an adlayer of atomic N on Cu(111) (0.9 nm² cell) was studied in RPBE//rev-vdW-DF2 (remark: the surface itself rearranges; at best metastable in rev-vdW-DF2; may be far too high, as forms that rebuild the surface were set aside), where its average formation energy per adsorbate at a coverage of 8.9 nm⁻², relative to gas-phase N₂ equals 1.67 eV and its average formation energy per adsorbate at a coverage of 11.1 nm⁻², relative to gas-phase N₂ equals 1.93 eV.
Within optB88-vdW//rev-vdW-DF2, Ni(111) slab with a NH₂ adsorbate layer (0.85 nm² surface supercell) (remark: not checked against measurements) is found to have an adsorbate formation energy averaged over the layer, 1.2 nm⁻², with chemical potentials set by NH₃(g) and H₂(g) of -0.43 eV, an adsorbate formation energy averaged over the layer, 2.4 nm⁻², with chemical potentials set by NH₃(g) and H₂(g) of -0.41 eV, an adsorbate formation energy averaged over the layer, 3.5 nm⁻², with chemical potentials set by NH₃(g) and H₂(g) of -0.38 eV, an adsorbate formation energy averaged over the layer, 4.7 nm⁻², with chemical potentials set by NH₃(g) and H₂(g) of -0.35 eV, an adsorbate formation energy averaged over the layer, 7.1 nm⁻², with chemical potentials set by NH₃(g) and H₂(g) of -0.29 eV and an adsorbate formation energy averaged over the layer, 8.3 nm⁻², with chemical potentials set by NH₃(g) and H₂(g) of -0.27 eV.
Within optB88-vdW//rev-vdW-DF2, a layer of adsorbed CH₃O on silicon-terminated Mo₃Si (110) (1.35 nm² surface supercell) (remark: not checked against measurements; the surface itself rearranges) is found to have an average formation energy per adsorbate at a coverage of 11.8 nm⁻², relative to gas-phase CH₄, H₂O and H₂ of 0.63 eV.
Within RPBE//rev-vdW-DF2, the N* adlayer on Si-terminated ZrSi₂(021) (cell axes c < a < b) (0.92 nm² surface supercell) (remark: not checked against measurements; the surface itself rearranges; lies above a mixture of thinner and denser layers in rev-vdW-DF2) is found to have an average formation energy per adsorbate at a coverage of 6.6 nm⁻², relative to gas-phase N₂ of -0.53 eV, an average formation energy per adsorbate at a coverage of 8.7 nm⁻², relative to gas-phase N₂ of -0.49 eV, an average formation energy per adsorbate at a coverage of 10.9 nm⁻², relative to gas-phase N₂ of -0.55 eV and an average formation energy per adsorbate at a coverage of 16.4 nm⁻², relative to gas-phase N₂ of -0.54 eV.
SiF adsorbed on Ni-terminated δ-Ni₂Si(100) (axes b < a < c) (1.05 nm² surface supercell) was studied in r²SCAN+rVV10//rev-vdW-DF2 (remark: not checked against measurements), where its average formation energy per adsorbate at a coverage of 1.0 nm⁻², relative to gas-phase HF, SiH₄ and H₂ equals -1.96 eV, its average formation energy per adsorbate at a coverage of 3.8 nm⁻², relative to gas-phase HF, SiH₄ and H₂ equals -2.28 eV, its average formation energy per adsorbate at a coverage of 5.7 nm⁻², relative to gas-phase HF, SiH₄ and H₂ equals -2.25 eV, its average formation energy per adsorbate at a coverage of 7.6 nm⁻², relative to gas-phase HF, SiH₄ and H₂ equals -2.29 eV, its average formation energy per adsorbate at a coverage of 9.6 nm⁻², relative to gas-phase HF, SiH₄ and H₂ equals -2.14 eV and its average formation energy per adsorbate at a coverage of 11.5 nm⁻², relative to gas-phase HF, SiH₄ and H₂ equals -1.95 eV.
adsorbed Rh atoms on the Si-terminated RhSi(011) facet, MnP prototype, axis order b < a < c (1.58 nm² surface supercell) was studied in RPBE//rev-vdW-DF2 (remark: not checked against measurements; the surface itself rearranges; lies above a mixture of thinner and denser layers in rev-vdW-DF2), where its mean formation energy per adsorbate at 7.6 per nm², against Rh(s) equals 0.29 eV, its mean formation energy per adsorbate at 10.1 per nm², against Rh(s) equals 0.24 eV and its mean formation energy per adsorbate at 15.2 per nm², against Rh(s) equals 0.22 eV.
Within r²SCAN+rVV10//rev-vdW-DF2, an adlayer of acac on Sc/Si-terminated ScSi(010) (axes c < a < b) (1.6 nm² cell, acac: acetylacetonate) (remark: not checked against measurements; lies above a mixture of thinner and denser layers in rev-vdW-DF2) is found to have an average formation energy per adsorbate at a coverage of 1.3 nm⁻², relative to gas-phase CH₄, H₂O and H₂ of 2.73 eV and an average formation energy per adsorbate at a coverage of 1.9 nm⁻², relative to gas-phase CH₄, H₂O and H₂ of 2.67 eV.
the N-terminated (10-11) surface of ε-phase TaN with a layer of adsorbed F atoms (1.12 nm² surface supercell) was studied in RPBE//rev-vdW-DF2 (remark: not checked against measurements; the surface itself rearranges; at best metastable in rev-vdW-DF2; may be far too high, as forms that rebuild the surface were set aside), where its average formation energy per adsorbate at a coverage of 19.7 nm⁻², relative to gas-phase F₂ equals -2.89 eV.
Within RPBE//rev-vdW-DF2, CH₃O* on Si-terminated tetragonal WSi₂(112) (1.24 nm² surface supercell) (remark: not checked against measurements) is found to have an average formation energy per adsorbate at a coverage of 0.8 nm⁻², relative to gas-phase CH₄, H₂O and H₂ of 0.15 eV, an average formation energy per adsorbate at a coverage of 2.4 nm⁻², relative to gas-phase CH₄, H₂O and H₂ of 0.21 eV and an average formation energy per adsorbate at a coverage of 4.8 nm⁻², relative to gas-phase CH₄, H₂O and H₂ of 0.23 eV.
a layer of adsorbed Al(CH₃) on aluminum-terminated RuAl (100) (1.07 nm² surface supercell) was studied in RPBE//rev-vdW-DF2 (remark: not checked against measurements; at best metastable in rev-vdW-DF2), where its E_f per adsorbate at 11.2 nm⁻² (average, referenced to Al(s), CH₄(g) and H₂(g)) equals 1.30 eV.
Within RPBE//rev-vdW-DF2, W(110) with an adlayer of Br atoms (1.14 nm² surface supercell) is found to have an average formation energy per adsorbate at a coverage of 0.9 nm⁻², relative to gas-phase Br₂ of -2.18 eV, an average formation energy per adsorbate at a coverage of 2.6 nm⁻², relative to gas-phase Br₂ of -2.19 eV, an average formation energy per adsorbate at a coverage of 3.5 nm⁻², relative to gas-phase Br₂ of -2.19 eV, an average formation energy per adsorbate at a coverage of 5.3 nm⁻², relative to gas-phase Br₂ of -2.09 eV, an average formation energy per adsorbate at a coverage of 7.0 nm⁻², relative to gas-phase Br₂ of -1.93 eV and an average formation energy per adsorbate at a coverage of 7.9 nm⁻², relative to gas-phase Br₂ of -1.77 eV.
Within optB88-vdW//rev-vdW-DF2, an adlayer of CHC on Si/Ti-terminated Ti5Si3(0001) (1.44 nm² cell) (remark: not checked against measurements; the surface itself rearranges; a forced packing, past saturation; its magnetic state may differ from rev-vdW-DF2's; the program warned about an electronic state) is found to have an adsorbate formation energy averaged over the layer, 9.0 nm⁻², with chemical potentials set by CH₄(g) and H₂(g) of 3.05 eV.